DFT results

At the r2SCAN+rVV10 level, NbOI<sub>2</sub>-structured monolayer TiOCl<sub>2</sub> (in a form with the cell's two metals shifted opposite ways, on its own relaxed lattice) (remark: not checked against measurements) shows a ΔE relative to the polar phase of -2.12 meV per 8-atom cell.
According to r2SCAN+rVV10, NbOI<sub>2</sub>-structured monolayer HfOI<sub>2</sub> (nonpolar reference, fully relaxed) (remark: not checked against measurements; it has no polar well) has a ΔE relative to the polar phase of 0.0 meV per 8-atom cell.
According to LDA, NbOI<sub>2</sub>-structured monolayer TaOF<sub>2</sub> (nonpolar reference, fully relaxed) (remark: not checked against measurements; rough, as the gap is nearly or fully closed; it has no polar well) has a ΔE relative to the polar phase of 0.0 meV per 8-atom cell.